First-principles data

With r²SCAN+rVV10, we obtain for wurtzite AlN co-doped with Ca (8.33% of cation sites) and Si (8.33% of cation sites) ((0001) layer biaxially strained by -1%, one Al₄₀Ca₄Si₄N₄₈ quasirandom cell, no configurational averaging) (remark: this method missed its lab check) an electromechanical coupling kt² of 5.4 %.

With harmonic transition-state theory on rev-vdW-DF2, we obtain for the reaction Ir(acac)(CO)2* → Ir(CH3C(O)CC(CH3)O)(CO)2* + H* on Ir(111) precovered with 7.4 O per nm² (1.61 nm² cell, acac: acetylacetonate) (remark: this method missed its lab check on clean surfaces' barriers; may be too fast, as any rise to the separated fragments isn't counted) a log10 of the forward rate constant in s⁻¹ (200 °C) of 1.0, a log10 of the forward rate constant in s⁻¹ (300 °C) of 3.0, a log10 of the forward rate constant in s⁻¹ (400 °C) of 4.4 and a log10 of the reaction probability per collision from the gas (300 °C, if the layer doesn't block it) of -3.5.

With r²SCAN+rVV10, we obtain for Ti(NMe2)4 adsorbed on Ru(0001), with a quarter layer of O in hcp hollows (2×2) (molecular adsorption, coverage 0.99 nm⁻²) a deformation energy of the surface of 0.70 eV, a deformation energy of the adsorbate of 2.06 eV, an interaction energy of the deformed adsorbate and surface of -5.31 eV and a nonlocal dispersion term of the adsorption energy of -1.41 eV.

With transition-state theory on ωB97M-V//r²SCAN+rVV10, we obtain for the reaction Ru(dmbd)(CO)3 → Ru(dmbd)(CO)2* + CO (Ru(dmbd)(CO)3 = tricarbonyl(2,3-dimethylbutadiene)ruthenium) at a full inhibitor layer of acetylacetone (enol) (bound by Hacac + NH2* → C5H7O2* + NH3; 3.4 per nm²), less one molecule per cell, on amorphous Si₃N₄, surface groups: 4.3 NH₂/nm² + 4.3 NH/nm² (supercell area 1.16 nm², p_gas = 10 Pa) (remark: not checked against measurements; a higher saddle may lie on the way; a spectator ligand has slipped on or left its metal; from a constrained structure, not a true saddle; its edge-sharing tetrahedra may be unusually reactive; one patch of a glass that a learned potential made; the constraint may raise the top; the slab has a lower form; the true top may be higher; with estimated vibrations) a log10 of the net rate per site in s⁻¹, ignoring competing reactions (150 °C) of -33.1, a log10 of the net rate per site in s⁻¹, ignoring competing reactions (250 °C) of -26.8 and a log10 of the net rate per site in s⁻¹, ignoring competing reactions (350 °C) of -22.6.